BaBiZnF7 (barium bismuth zinc fluoride) (P2_1/c, #14)
functional: DFT-r2SCAN
Zn 3d orbital occupancy per atom: 10
normalized first moment of the occupied Zn 3d projected density of states about the VBM: -3.05 eV
F 2p orbital occupancy per atom: 5.7
normalized first moment of the occupied F 2p projected density of states about the VBM: -2.46 eV